r2SCAN+rVV10 run on cation-codoped polar orthorhombic ZrO2 containing Ge (3.12% of cation sites) and Ti (3.12% of cation sites), zero external stress, one special quasi-random Zr30GeTiO64 cell, domain-wall-free switching with interchange of the spacer and polar layers finished: transition-state volume per cation = 33.85 Å³, theoretical VBM–CBM gap (at the transition state) = 3.66 eV
RPBE//rev-vdW-DF2 run on reaction HfCp2Cl2* → HfCpCl2* + (Cp)* on Hf/N-terminated HfN(100) (remark: this method puts whole depositions too far uphill) finished: reaction energy E_rxn, non-interacting separate adsorbates = -0.56 eV
harmonic transition-state theory on rev-vdW-DF2 run on the reaction CH3NH* → CH3N* + H* on Sc/Si-terminated ScSi(010) (axes c < a < b) (remark: this method missed its lab check on barriers) finished: log10(k_1/s⁻¹), forward step, T = 200 °C = -2.0, log10(k_1/s⁻¹), forward step, T = 300 °C = 0.6, log10(k_1/s⁻¹), forward step, T = 400 °C = 2.4, log10 k_b (s⁻¹ per site, unit coverages) at 300 °C = 3.3
DFT-HSE06 run on ordered Ga0.25Al0.75P in P-43m, cubic, Al-site Li, ordered alloy finished: ZPL energy for electron capture by the -1 charge state = 1.52 eV, structural relaxation energy after a defect of charge -1 captures an electron = 0.36 eV, mean phonon energy ħω for electron capture at q = -1 = 37 meV, lower bound to the Huang-Rhys S factor for electron capture at a centre in charge state -1 = 9.7, classical barrier for nonradiative electron capture in the -1 charge state = 0.94 eV, emission peak energy for radiative electron capture in charge state -1 = 1.16 eV
DFT-HSE06 run on wurtzite AlN in P63mc, Zr on Al's site next to Zr on Al's site, charge +1, spin 1/2, about Cs symmetry, nucleus: N with 3 Al at 1.87 to 1.89 Å and 1 Zr at 2.09 Å, 2.09 Å from the atom with the most spin, mean of 2 alike finished: ¹⁴N principal hyperfine coupling constant (smallest in magnitude) = 5.86 MHz, principal component of A(¹⁴N) with the second-largest magnitude = 5.99 MHz, ¹⁴N hyperfine A-tensor eigenvalue with the largest absolute value = 11.1 MHz, core-polarization contribution to the ¹⁴N isotropic hyperfine coupling constant = -1.30 MHz
PBEsol ΔSCF on r2SCAN+rVV10 geometries run on amorphous InGaZnO4 surface with OH at an areal density of 6.9 nm⁻², surface Ga atom (bonded to 4 O, and to O of the adsorbate; 2.2 Å below the adsorbate-free surface's top heavy atom) beside the adsorbed product of the step O-HfCl3* + H2O → O-HfCl2(OH)* + HCl (earlier: HfCl4 binds at O-H and loses Cl as HCl), adsorbate coverage of 0.86 per nm² (remark: its lab check passed, but had no case like this; one small patch, and a learned potential made the glass; the surface is metastable, as it has a lower form; its calibration, in a metal, may not carry over; the product may have lower forms) finished: E_B(Ga 2p3/2) (adsorbate-free surface E_vac = 0, calibrated to one experimental line) = 1121.72 eV
DFT (LDA) run on bilayer of GaSe-type Ga2SSe (Se-Ga-Ga-S from the bottom) on GaS in AbbA BccB stacking, site letters run upward, cations lowercase and anions uppercase, layers constrained to equal in-plane lattice constants (remark: not checked against measurements) finished: theoretical VBM–CBM gap = 1.81 eV
DFT-HSE06 run on hydrogen interstitial close to the amorphous Al2O3/amorphous Si3N4 interface, on the a-Al2O3 side, 4.6 Å from interface 1, bonds: 1 O at charge +1, 1 Al at charge -1 (remark: one site in one model; the H stays a proton, with its electrons on the stack's own atoms; its depth differs with its charge; this method missed its lab check) finished: U_eff = E(q+1) + E(q−1) − 2E(q) at q = 0 = -2.99 eV
DFT-r2SCAN run on amorphous Ga-Zn oxide (Ga:Zn = 1:2), O atom (bonded to 1 Ga and 3 Zn; 2.89 Å from the defect) at an O vacancy holding two H (charge +2; as one H on metal and a hydroxyl; the missing O was bonded to 1 Ga and 3 Zn; nearest metals Ga at 1.7 Å, Zn at 2.1 Å, Zn at 2.3 Å, Zn at 2.9 Å and Ga at 3.4 Å) (remark: not checked against measurements; a learned potential made the glass; without the cell's charged background, about 0.2 eV higher per unit of positive charge; with the core hole its sign may differ) finished: initial-state O 1s binding energy relative to the average for oxygen in the defect-free film = 0.85 eV, O 1s binding energy shift in the initial-state approximation, relative to the same atom without the defect = 0.10 eV
DFT-r2SCAN run on extra Si atom at an interstitial site near the SiO2/Si3N4 interface, depth 2.3 Å in amorphous Si3N4 measured from interface 1, bonds to 2 N in the +2 charge state and to 1 N and 3 Si in the -2 state (remark: one site in one model; its rebonding leaves an atom further out short of a bond; the same calculation in HSE06 missed its lab check) finished: ε(+1/0) − E_VBM, a-Si3N4 = 2.02 eV
PBEsol on r2SCAN geometries run on RhAl in Pm-3m, Cr on Al's site, rich limits set by the pure elements or spontaneous vacancies, ignoring other compounds (remark: not checked against measurements) finished: dissolution energy of Cr from bulk Cr (Rh-rich) = 0.08 eV, dissolution energy of Cr from bulk Cr (Al-rich) = 2.02 eV
DFT-PBEsol run on Q³ α-cristobalite SiO2(101) surface (4.9 SiOH nm⁻²), band of the Si-O stretch of O bonded to Ru and Si (mixed with the bend of CH bonded to two C and Ru; C-C stretch of CH bonded to two C and Ru; 2 modes per cell) at the reacting site before the step O-Ru(C5H5)* + H2O → O-Ru(OH)* + CpH (earlier: RuCp2 binds at O-H and loses Cp as CpH), cell area 1.6 nm² finished: average bond length for the stretching mode = 1.605 angstrom
harmonic transition-state theory on RPBE//rev-vdW-DF2 run on reaction Cu(CF3C(O)CC(CF3)O)(cod)* → Cu(cod)* + CF3C(O)CC(CF3)O* on Cu(111), cod: 1,5-cyclooctadiene (remark: a lower minimum than the products' lies just after the saddle; no saddle, as the path falls straight to the products) finished: log10 k_b (s⁻¹ per site, unit coverages) at 300 °C = 7.4
r2SCAN ΔSCF on HSE06 geometries run on SiO2 on relaxed Si0.25Ge0.75(001), O atom (bonded to 2 Si at 1.61 to 1.63 Å with an angle of 138°; 3.3 Å from the defect's centre; 1.4 Å into the amorphous SiO2 from the interface) at a Ge dangling bond (backed by two Si and one Ge) (charge 0; spin moment 1 μB; 0.9 Å into the Si0.25Ge0.75 from the interface) in a stack (remark: atoms' shifts narrowly missed their lab check; one small model of the interface; the alloy is an ordered stand-in; the mean of any spin-split line) finished: O 1s core-level shift relative to the same atom in the defect-free structure = -0.05 eV
DFT-HSE06 run on baddeleyite-type hafnium dioxide, defect pair of Hf-site Ti and Hf-site Lu, charge +1, spin 1, about C1 symmetry, nucleus: O with 2 Hf at 2.00 to 2.13 Å and 1 Lu at 2.14 Å, 5.24 Å from the atom with the most spin finished: ¹⁷O principal hyperfine coupling constant (smallest in magnitude) = -0.54 MHz, intermediate-magnitude principal value of the ¹⁷O hyperfine tensor = -1.01 MHz, ¹⁷O A-tensor eigenvalue of largest magnitude = -12.8 MHz, A_iso^core(¹⁷O) = 3.42 MHz
dielectric-dependent r2SCAN hybrid on r2SCAN geometries run on silicon in Fd-3m, cubic, Ta substituting for Si at the vacancy-type Frank partial dislocation, Burgers vector 1/3⟨111⟩, line along ⟨110⟩, fault plane (111), core structure: 5/7 ring, with every atom fourfold, one defect per 15.4 Å of line (remark: the same calculation in r2SCAN missed its lab check) finished: defect–dislocation interaction energy at defect charge q = 0, with attraction counted as positive = 2.13 eV
DFT-r2SCAN run on amorphous ternary oxide containing indium and zinc in a mole ratio of 1 to 1, O atom (bonded to 1 In and 3 Zn; 2.93 Å from the defect) at an O vacancy holding one H (charge -1; as H on metal; the missing O was bonded to 1 In and 2 Zn; nearest metals Zn at 1.8 Å, In at 2.4 Å, Zn at 2.4 Å, In at 3.4 Å and Zn at 3.7 Å) (remark: not checked against measurements; a learned potential made the glass; it may ionize in a larger cell; metals trap two of the electrons, and in HSE06 such forms are almost never as stable as charge +1; without the cell's charged background, about 0.2 eV higher per unit of positive charge; with the core hole its sign may differ) finished: initial-state O 1s binding energy relative to the average for oxygen in the defect-free film = -0.18 eV, O 1s binding energy shift in the initial-state approximation, relative to the same atom without the defect = 0.15 eV
r2SCAN+rVV10//rev-vdW-DF2 run on the reaction Mo(C6H6)2(g) + 2 SiCl4(g) + 4 H2(g) → MoSi2(s) + 2 C6H6(g) + 8 HCl(g) (remark: this method missed its lab check, putting depositions too far uphill) finished: ΔG_rxn (400 °C, each gas at 1 bar) = 0.08 eV
PBEsol on r2SCAN geometries run on CoSi2 in Fm-3m, Bi on Co's site, rich limits set by the pure elements or spontaneous vacancies, ignoring other compounds (remark: not checked against measurements) finished: dissolution energy of Bi from bulk Bi (Co-rich) = 5.24 eV, dissolution energy of Bi from bulk Bi (Si-rich) = 3.51 eV
DFT-r2SCAN run on RuO2 in P42/mnm, interstitial F, another low site, F next to 1 Ru and 6 O, 1.47 Å from the nearest ideal O site (remark: not checked against measurements; run without spin, though r2SCAN would give the crystal moments) finished: energy relative to the most stable r2SCAN site (F with 3 Ru and 4 O neighbors, host O displaced off the lattice sites) excluding zero-point energy = 0.15 eV
PBEsol ΔSCF on r2SCAN+rVV10 geometries run on bare Si0.5Ge0.5(100), with buckled dimers (p(2×2)), surface Si atom (bonded to 2 Si and Ge, and to Cl of the adsorbate; 0.7 Å below the adsorbate-free surface's top heavy atom) beside intact adsorbed ZrCl4, coverage 0.82 per nm² (remark: its lab check passed, but had no case like this; one random arrangement of the alloy) finished: E_B(Si 2p3/2) (adsorbate-free surface E_vac = 0, calibrated to one experimental line) = 104.89 eV, Si 2p3/2 BE shift from the substrate signal = 0.60 eV
HSE06 on r2SCAN geometries run on amorphous ternary oxide containing gallium and zinc in a mole ratio of 5 to 1, Ga atom (bonded to 4 O and 1 H; to 5 O without the defect; 2.02 Å from the defect) at an O vacancy holding one H (charge +1; as H on metal; the missing O was bonded to 3 Ga; nearest metals Ga at 1.9 Å, Ga at 2.0 Å, Ga at 2.1 Å, Ga at 3.0 Å and Ga at 3.5 Å) (remark: such values missed their lab check; a learned potential made the glass) finished: C_Q (e²qQ/h) of ⁷¹Ga = -21.8 MHz
DFT-HSE06 run on zinc-blende cadmium telluride, Cd-site Ni (remark: this method missed its lab check) finished: upper limit of the stable charge-state range = 0.00 e, lowest stable net charge = -1 e
DFT-HSE06 run on m-HfO2(001) on a-SiO2, O atom (bonded to 4 Hf at 2.08 to 2.42 Å; 2.1 Å from the defect's centre; 5.3 Å into the monoclinic HfO2 from the interface) at an O vacancy (charge +2; 5.9 Å into the monoclinic HfO2 from the interface) in a stack (remark: one small model of the interface) finished: ground-state IAO charge of O = -0.81 e
DFT-PBEsol run on Re dopant at the coincident-lattice interphase boundary between Cu(111) and body-centred cubic Ta(110), interfacial solute density of one atom per 0.78 nm², 14:10 surface cells in coincidence at 10.2°, tantalum layer strained by 3.1% and -2.7% (remark: the same calculation in r2SCAN missed its lab check; an idealized interface, with no sites tried inside the Ta; the conductor would break within itself first) finished: Rice-Wang embrittlement energy per solute atom, signed negative for embrittlers and positive for cohesion enhancers, solute ending up on the Ta fracture surface = 0.72 eV
B2GP-PLYP-D3(BJ)//ωB97X-D3(BJ) run on the gas-phase dissociation Fe(chd)(CO)3 → Fe(chd)(CO)2 + CO, chd: 1,3-cyclohexadiene (remark: not checked against measurements; a ground state's spin is unsure) finished: bond dissociation energy at 0 K = 2.68 eV
DFT-r2SCAN run on amorphous indium gallium zinc oxide with an atomic ratio of In:Ga:Zn = 1:1:4, O atom (bonded to 2 Ga and 1 Zn; 3.18 Å from the defect) at an O vacancy (charge 0; the missing O was bonded to 1 Ga and 2 Zn; nearest metals Ga at 1.5 Å, Zn at 1.7 Å, Zn at 2.2 Å, Zn at 3.1 Å and Zn at 3.2 Å) (remark: such values missed their lab check; a learned potential made the glass) finished: ¹⁷O quadrupole coupling constant (C_Q) = 3.21 MHz, asymmetry parameter η of the electric field gradient tensor = 0.29
DFT-r2SCAN run on amorphous indium gallium zinc oxide with an atomic ratio of In:Ga:Zn = 5:1:3, O atom (bonded to 3 In; 2.87 Å from the defect) at an O vacancy holding one H (charge +1; as H on metal; the missing O was bonded to 2 In and 2 Zn; nearest metals In at 1.9 Å, Zn at 2.0 Å, Zn at 2.4 Å, In at 2.6 Å and Ga at 3.5 Å) (remark: not checked against measurements; a learned potential made the glass; without the cell's charged background, about 0.2 eV higher per unit of positive charge; with the core hole its sign may differ) finished: initial-state O 1s binding energy relative to the average for oxygen in the defect-free film = -0.29 eV, O 1s binding energy shift in the initial-state approximation, relative to the same atom without the defect = 0.06 eV
r2SCAN+rVV10 run on Ge(111):H (1 H per top Ge), etch step (*Ge)Ge(OH)3 + H2O(g) → *GeH + Ge(OH)4(g) (H2O breaking the last Ge-Ge back bond), 1.25 nm² surface cell (remark: its k-points omit Γ, so the gap may be too wide) finished: E_LUMO of the reacted slab (E_vac = 0, any gas product removed) = -3.20 eV
rev-vdW-DF2 run on Ru(0001) (clean), band of the skeletal bend at CH bonded to two C and Ru (mixed with the skeletal bend at Ru bonded to five C and three Ru; bend of CH bonded to two C and Ru; the highest in wavenumber of 3 such; 2 modes per cell) at the reacting site after the step RuCp2 → Ru(C5H5)* + C5H5*, cell area 1.0 nm² (remark: such values missed their lab check in r2SCAN+rVV10; the product may have lower forms) finished: intensity-weighted centroid of the harmonic frequencies = 805 cm⁻¹
DFT-r2SCAN run on an extra In atom in amorphous Hf41Si11N48, relaxed from the largest voids, mean over sites (remark: a learned potential made the glass) finished: net Bader charge on In in the relaxed resting position = -0.22 e, atomic volume of In at its relaxed site from Bader analysis = 24.0 Å³, magnetic moment of In at its equilibrium site = 0 μB, d_NN of In at its relaxed site = 2.40 angstrom
ωB97M-V//ωB97X-D3(BJ) run on formation of Ta(SiF3)F4 from TaF5 and SiF2 via gas-phase insertion (remark: this method missed its lab check on transition metals' reaction enthalpies) finished: free enthalpy of reaction Δ_rG at 200 °C and 1 bar = -7.8 kJ mol⁻¹, free enthalpy of reaction Δ_rG at 300 °C and 1 bar = 8.7 kJ mol⁻¹, free enthalpy of reaction Δ_rG at 400 °C and 1 bar = 25.0 kJ mol⁻¹